formula  case  theory  remark  reaction energy of the ligand's uptake [eV]
sixfold-coordinated site on the α-AlF3 (01-12) surface  reaction Al* + F* + SiBr4(g) → AlBr* + SiFBr3(g) at a top Al atom (originally bonded to 6 F), surface area of 1.92 nm² per cell  ωB97M-V//r2SCAN+rVV10  not checked against measurements  -0.21
β-ZrF4(100) slab with one ZrF4 unit added  reaction Zr(OCH3)* + F* + Si(CH3)3(OCH3)(g) → Zr(OCH3)2* + SiF(CH3)3(g) at the added Zr atom (originally bonded to 6 F), surface area of 1.54 nm² per cell  RPBE//r2SCAN+rVV10  not checked against measurements; a state may be metastable  -0.35
bare α-Al2O3(0001)  reaction Al(SCH3)2* + CH3SH(g) → Al(SCH3)3* + H* (on O) at a top Al atom (originally bonded to 3 O), 1.37 nm² cell  rev-vdW-DF2//r2SCAN+rVV10  not checked against measurements  -2.44
β-ZrF4(100) with one added ZrF4 unit  reaction Zr* + F* + HCOOH(g) → Zr(HCOO)* + HF(g) at the added Zr atom (originally bonded to 6 F), 1.54 nm² cell  HSE06-D3(BJ)//r2SCAN+rVV10  not checked against measurements  -0.39
SnF4 surface with (001) orientation  reaction Sn(OH)3* + F* + H2O(g) → Sn(OH)4* + HF(g) at a top Sn atom (originally bonded to 6 F), surface area of 1.65 nm² per cell  ωB97M-V//r2SCAN+rVV10  not checked against measurements; a state is an ion pair, not a neutral adsorbed molecule  0.01
five-coordinate site of GaF3(01-12)  reaction Ga(tfac)* + F* + Htfac(g) → Ga(tfac)2* + HF(g) (tfac = trifluoroacetylacetonate) at a top Ga atom (originally bonded to 5 F), surface area of 2.01 nm² per cell  rev-vdW-DF2//r2SCAN+rVV10  not checked against measurements; a state may be metastable  0.60
MgCl2(10-14)  reaction Mg(acnac)* + Cl* + Hacnac(g) → Mg(acnac)2* + HCl(g) (acnac = 4-iminopent-2-en-2-olate) at a top Mg atom (originally bonded to 5 Cl), 1.56 nm² cell  ωB97M-V//r2SCAN+rVV10  not checked against measurements  0.07
bare bixbyite Sc2O3(111)  reaction Sc(CH3COO)2* + CH3COOH(g) → Sc(CH3COO)3* + H* (on O) at a top Sc atom (originally bonded to 5 O), 1.67 nm² cell  ωB97M-V//r2SCAN+rVV10  not checked against measurements; a state may be metastable  -2.03
CuCl surface with (110) orientation  reaction Cu* + THF(g) → Cu(THF)* at a top Cu atom (originally bonded to 3 Cl), surface area of 1.60 nm² per cell  RPBE//r2SCAN+rVV10  not checked against measurements; the whole slab distorted, so it may not be the real surface  0.31
fluorinated m-HfO2(-111) with 18.3 F/nm²  reaction Hf* + F* + Hacac(g) → Hf(acac)* + HF(g) at a top Hf atom (originally bonded to 6 F; already out on the surface, 6.3 Å from its lattice site), after surface restructuring, in a cell of 1.31 nm²  r2SCAN+rVV10  not checked against measurements; the surface has many rebuilt forms, and lower ones may exist; the surface is metastable, as it has a lower form  -1.07
CdF2 surface with (111) orientation  reaction Cd* + F* + HCOOH(g) → Cd(HCOO)* + HF(g) at a top Cd atom (originally bonded to 7 F), surface area of 1.50 nm² per cell  HSE06-D3(BJ)//r2SCAN+rVV10  not checked against measurements; a state may be metastable  -0.30
3/4-ML F-covered GaN(0001) (ML = one F per top Ga)  reaction Ga(OCH3)2* + F* + CH3OH(g) → Ga(OCH3)3* + HF(g) at a top Ga atom (originally bonded to 3 N and 3 F), surface area of 1.40 nm² per cell  rev-vdW-DF2//r2SCAN+rVV10  not checked against measurements; a state may be metastable; the polar slab has an unscreened field  -0.10